With SevenNet-0 (machine-learned potential), we obtain for MgZnO2 (space group Cm) an energy of formation of -2.07 eV per atom.